Calculated properties

| compound | theory | remark | result |
|---|---|---|---|
| titanium atom replacing selenium in a free-standing 2H-WSe2 monolayer | HSE06 | a lower bound, as the guest's own compounds aren't counted; not checked against measurements | neutral defect formation energy under W-rich conditions, with μ_Ti referenced to hcp Ti 1.75 eV; neutral defect formation energy under Se-rich conditions, with μ_Ti referenced to hcp Ti 2.72 eV |
| S vacancy filled by NH in a freestanding 2H-MoS2 monolayer | HSE06 | not checked against measurements | formation energy when neutral (from N2 gas, H2 gas and α-S) 0.28 eV |